DFT (PBEsol) predicts that intermetallic TiWNi2 (space group P4/mmm) has a formation enthalpy of -0.2 eV per atom.